Simulation summary

compound  symmetry  functional  remark  result
YSc₄AlN₆  P3m1, no. 156  optB88-vdW  doubtful: it includes the strain energy of another functional's geometry  energy of formation -2.2 eV per atom
HfCr₃Al₂C₂  P3m1, no. 156  GGA-PBEsol  without LO-TO splitting  top optical phonon 690 cm⁻¹
NbRu2Al3  P4/mmm  HSE12s  -  density of states within about 0.2 eV of the Fermi level 0.321 states/eV per atom
TlBi  I4/m, no. 87  GGA-PBEsol  -  volume 31 Å³ per atom